DFT results

Crystal  Space group  System  Theory  Remark  Length of the shortest aluminum-phosphorus bond at the Al core [Å]  Maximum Al–P bond length at the Al core [Å]  d_min(Al-Al) at the Al core [Å]  d_max(Al–Al) at the Al core [Å]
AlP  F-43m, cubic  interstitial-type Frank partial dislocation, b = 1/3⟨111⟩, line direction ⟨110⟩, stacking fault on (111), lowest-energy core structure found, dislocation dipole array with core separation 19 Å  r2SCAN  not checked against measurements  2.30  2.55  2.58  2.69